1. Mg1 Pb3 (space group No. 187), (11-20) surface plane, 3.5 Å thick: PBEsol (remark: doubtful) DOS within ~0.2 eV of EF 0.649 states/eV per atom
2. rhombohedral sodium metaniobate (space group No. 161), (11-20) surface plane, 10.8 Å thick: PET-OMat-S (machine-learned potential) E_surf 0.75 J m⁻²